First-principles data

Calculations on a zinc-on-silicon substitution in Sc$_{4}$SiAsS$_{2}$ (No. 10) (1 in 4) with r2SCAN yield an a-axis length of 6.543 angstrom, a length of lattice vector b of 3.747 angstrom, a length of lattice vector c of 6.617 angstrom, a mean distance between the dopant and its 6 nearest neighbours of 2.724 angstrom and a volume change per atom of -0.339 %.
Calculations on a copper-on-silver substitution in Ca$_{2}$Pd$_{2}$Ag (No. 12) (1 in 6) with r2SCAN+D3(BJ) yield an energy of substitution of 0.2 eV.
Calculations on the (110) surface of MnFeGa (No. 107) (3.7 Å film) with HSE06 yield an electronic density of states near the Fermi level (within about 0.2 eV) of 0.270 states/eV per atom, a spin polarisation of the electronic states near the Fermi level of -8.91 % and a maximum site-projected spin moment of 4.080 μ_B.
With r2SCAN+rVV10, we obtain for a neutral interstitial lithium atom in Hf$_{2}$Pt$_{3}$Se$_{5}$Te$_{5}$ (No. 1) (30-atom cell, from the pure elements) an E$_{f}$ of -1.1 eV.
With PET-OMat-S (machine-learned potential), we obtain for MgZnS$_{2}$ (No. 156) an average volume per atom of 22 Å3/atom.
With r2SCAN, we obtain for a neutral Ni vacancy (next to 8 Ni and 4 Pt) in FePt3Ni12 (I4/mmm) (32-atom cell, from the pure elements) an E$_{f}$ of 1.2 eV.
Calculations on the (11-20) surface of Ti$_{2}$Mo$_{3}$ (No. 166) (13.2 Å film) with PBEsol yield a work function of 4.7 eV.
With PBEsol+D3(BJ), we obtain for chalcopyrite magnesium germanium phosphide a calculated widest gap in the density of states around E$_{F}$ of 1.335 eV and a calculated E$_{gap}$ (HOMO-LUMO) of 1.335 eV. In experiments on MgGeP2 (sphalerite, F-43m), the band gap is 2.0 eV.
With r2SCAN, we obtain for LaY$_{4}$Bi$_{4}$Sb (No. 71) an electronic density of states near the Fermi level (within about 0.4 eV) of 0.129 states/eV per atom and a mixing enthalpy with respect to Immm La$_{5}$Bi$_{4}$Sb and Immm Y$_{5}$Bi$_{4}$Sb of 10.76 meV atom⁻¹.
Calculations on VNi$_{3}$Se$_{4}$ (No. 215) with PBEsol yield an a-axis length of 5.327 angstrom.
Calculations on WMo$_{3}$P$_{6}$Sb$_{2}$ (No. 8) with GAM yield an electronic density of states near the Fermi level (within about 0.4 eV) of 0.206 states/eV per atom.
With rev-vdW-DF2, we obtain for a sulfur-on-nitrogen substitution (site 2 of 2) in Mg$_{3}$HfTi$_{2}$N$_{6}$ (No. 12) (1 in 18) (remark: doubtful: it includes the strain energy of another functional's geometry) an energy of substitution of 1.4 eV.
With MACE-MPA-0 (machine-learned potential), we obtain for ScAsTe (No. 62) a Hill shear modulus of 36.14 GPa, a Hill Young's modulus E$_{H}$ of 89.72 GPa, a Poisson's ratio ν$_{H}$ in the Hill approximation of 0.241, an isotropic aggregate V$_{P}$ of 4.193 km/s, a shear sound speed (polycrystalline) of 2.449 km/s and an elastic Debye temperature θ$_{D}$ of 285.4 K.
Calculations on Mg$_{2}$LaAg (No. 216) with r2SCAN-L yield an electronic density of states near the Fermi level (within about 0.4 eV) of 0.617 states/eV per atom.
With AM05, we obtain for α-cristobalite silica (No. 92) a calculated widest gap in the density of states around E$_{F}$ of 5.701 eV and a calculated E$_{gap}$ (HOMO-LUMO) of 5.701 eV. Experiment gives SiO2 (phase not stated) a band gap of 8.8 eV (approximate value).
Calculations on the (110) surface of TaNb4CN4 (I4mm) (8.8 Å film) with SevenNet-l3i5 (machine-learned potential) yield a surface formation energy of 1.1 J m-2.